First-principles data

## Al(111) (clean surface), ordered monolayer of the amine C6H7N (R-NH2 → RNH2*, R = phenyl), Γ = 4.84 molecules nm⁻², 2/cell
rev-vdW-DF2 results
remark: not checked against measurements
bare-substrate work function: 4.24 eV